r²SCAN run on nickel aluminate (Imma) finished: volume = 9.3 Å³/atom